Computed values

Calculations on PtAg3 in Pm-3m (+2% biaxial strain in the (111) plane) with HSE12s (remark: without LO-TO splitting) yield a highest-frequency Γ mode without LO–TO splitting of 165 1/cm.
With DFT (r2SCAN), we obtain for monoclinic ZnHgSe2 in #8 (uniaxial strain ε = +1% along [001]) (remark: without LO-TO splitting) a highest-frequency Γ mode without LO–TO splitting of 204 1/cm.